DFT results

- Sr2SO5 (C2): SevenNet-0 (machine-learned potential) θD from elastic constants 290.0 K
- Sc4CoRh5Sn4 (Pm): DFT-r2SCAN crystal density 8.153 g/cc, mean NN distance 2.685 Å, cell length a 7.676 Å, b 4.469 Å, length of lattice vector c 7.742 Å, β (conventional cell) 109.6 deg
- ordered InTe0.5Se0.5 (Cm): HSE06+D3 computed minimum direct band gap 1.633 eV, hole conductivity effective mass (directional harmonic mean) 0.251 m_0
- intermetallic WPd9Zn2 (P4/mmm), Pt_Pd defect (site 2 of 4), 1-in-36 replacement: DFT-HSE06 DOS near EF (about ±0.4 eV) 0.410 states/eV per atom
- MgY2Ga2 (P4/mbm), (100) surface, 14.6 Å film: HISS+SOC (remark: doubtful: it includes the strain energy of another functional's geometry) surface energy 1.44 J m⁻²
- Al2GaP2Sb (I-4m2), (100) facet, 10.0 Å slab: DFT-r2SCAN computed electronic band gap 0.69 eV
- SnHfS3Te (P3m1): r2SCAN+rVV10 (remark: doubtful) DOS near EF (about ±0.4 eV) 0.217 states/eV per atom
- intermetallic BaEuCu2Ga4 (Amm2): PBEsol+U+SOC DOS near EF (about ±0.4 eV) 0.452 states/eV per atom, largest on-site spin moment 6.716 Bohr magnetons, largest orbital moment magnitude on any atom 0.030 Bohr magnetons
- Cr3Ti3CN5 (P3m1), B_N defect (site 1 of 5), 1-in-20 replacement: DFT-PBEsol (remark: not the ground state; doubtful: the cell isn't fully relaxed) substitution energy E_sub 2.56 eV
- calcium vanadium oxide Ca3V2O8 (C2/m), Pt_V defect, 1-in-8 replacement: DFT-PBEsol total spin magnetic moment of the cell 3 Bohr magnetons, largest on-site spin moment 0.924 Bohr magnetons
- Sr2IrGa2 (C2/m): PET-OMat-S (machine-learned potential) average volume per atom 26.3 Å3/atom
- molybdenum manganese fluoride MoMnF5 (C2/c): PBEsol+DMFT maximum PM-phase persistent d-shell moment 4.911 Bohr magnetons, maximum instantaneous local moment of a d shell 4.920 Bohr magnetons
- Ta4Rh5In (P4/mmm): DFT-r2SCAN ΔEf -0.50 eV atom⁻¹
- intermetallic Mg2La3In (P4/mmm), (110) facet, 8.3 Å slab: HISS work function Φ 3.29 eV
- U2TlSe6 (Immm), (100) surface, 7.8 Å film: DFT-PBEsol work function Φ 3.85 eV
- SrAuZnSi2 (I-4m2), neutral Au vacancy, 25-atom cell: DFT-r2SCAN DOS near EF (about ±0.4 eV) 0.245 states/eV per atom
- intermetallic NiPt, slab cut parallel to the (001) plane, thickness ≈ 8 Å: DFT-PBEsol work function Φ 5.47 eV
- intermetallic Ca3Mg3In2 (P-62m), (10-10) facet, 6.9 Å slab: DFT-PBEsol computed electronic band gap 0.00 eV
- intermetallic TiCu2Al (P2/m), neutral Vac_Cu defect (next to 4 Al, 6 Cu and 2 Ti), cell size N_atoms = 36: DFT-r2SCAN mean outward relaxation of the nearest neighbours around the defect 0.005 Å, maximum change in position of a host atom 0.409 Å
- strontium tantalum nitride Sr2TaN3 (C2/c), (001) facet, 6.2 Å slab: DFT-HSE06 computed electronic band gap 2.34 eV
- Li3PS4 (Pmn21), neutral P_S defect (site 1 of 3), cell size N_atoms = 32: DFT-r2SCAN total spin magnetic moment of the cell 1 Bohr magnetons, largest on-site spin moment 0.375 Bohr magnetons
- Zr6B2CS3 (C2/m), (100) facet, 7.5 Å slab: DFT-HSE06 (remark: doubtful: it includes the strain energy of another functional's geometry) surface energy 1.26 J m⁻²
- Zr5FeZn4 (P4/mmm), (110) surface, 9.2 Å film: DFT-HSE06 (remark: doubtful: it includes the strain energy of another functional's geometry) surface energy 1.77 J m⁻²
- intermetallic SrPt2In2 (P21/m): optB88-vdW DOS near EF (about ±0.2 eV) 0.494 states/eV per atom
- La2ZnO4 (P-1), As substituting for O (site 4 of 4), 1 in 16: SevenNet-l3i5+D3(BJ) (machine-learned potential) substitution energy E_sub 3.80 eV
- intermetallic Sr4AuZn3 (Pmm2), neutral Vac_Zn defect (site 3 of 3), 32-atom supercell, elemental reference states: optB88-vdW (remark: doubtful: it includes the strain energy of another functional's geometry) defect formation enthalpy ΔHf 0.79 eV
- intermetallic AgCu7 (I4/mmm): vdW-DF3-opt2 (remark: doubtful: it includes the strain energy of another functional's geometry) ΔEf 0.05 eV atom⁻¹
- scandium gold germanide Sc4Au3Ge (R-3m), neutral Vac_Au defect (next to 3 Au, 3 Ge and 8 Sc), 32-atom supercell, elemental reference states: PET-OMat-S (machine-learned potential) defect formation enthalpy ΔHf 1.65 eV
- intermetallic CaSc4Pd5 (P4/mmm), (110) facet, 7.0 Å slab: DFT-HSE06 computed electronic band gap 0.00 eV
- intermetallic CrMnAl2, slab cut parallel to the (110) plane, approximately 10 Å thick, with Ga on the outermost Al sites: PBEsol+DMFT maximum PM-phase persistent d-shell moment 0.588 Bohr magnetons, maximum instantaneous local moment of a d shell 2.149 Bohr magnetons, QP mass enhancement 1.454
- intermetallic Rh8Ni (I4/mmm), (110) facet, 5.6 Å slab: DFT-HSE06 (remark: doubtful: it includes the strain energy of another functional's geometry) surface energy 2.44 J m⁻²
- ordered In0.1Ga0.1Al0.8As0.8Sb0.2 (C2): DFT-r2SCAN electron band mass 0.20 m_0